Task: estimate the PET-OMat-S (machine-learned potential) result for Ba4Sr3MgSn4 in Pm.
Answer: lowest zone-center optical phonon frequency (negative if imaginary) 44.26 1/cm

Task: estimate the PET-OMat-S (machine-learned potential) result for Ag2TlFeS4 in I-4.
Answer: lowest zone-center optical phonon frequency (negative if imaginary) 41.60 1/cm

Task: estimate the MACE-MPA-0 (machine-learned potential) result for Ca3PbSn2O9 in P-3m1.
Answer: lowest zone-center optical phonon frequency (negative if imaginary) -221.7 1/cm

Q: What does r²SCAN+D3(BJ) give for C12H9NOS2 in P2_1/c?
A: The lowest zone-center optical phonon frequency (negative if imaginary) is 18.27 1/cm.

Task: estimate the DFT-PBEsol result for Nb3TaTi4 in P4/mmm.
Answer: lowest zone-center optical phonon frequency (negative if imaginary) 34.70 1/cm

Task: estimate the rVV10 result for C7H6N4Te3 in P-1.
Answer: lowest zone-center optical phonon frequency (negative if imaginary) 27.06 1/cm

Task: estimate the DFT-PBEsol result for AgSbTe in Pnma.
Answer: lowest zone-center optical phonon frequency (negative if imaginary) 16.39 1/cm

Task: estimate the rVV10 result for C24H12Cl4N4O2S8 in P-1 (at 0.5 GPa).
Answer: lowest zone-center optical phonon frequency (negative if imaginary) 37.90 1/cm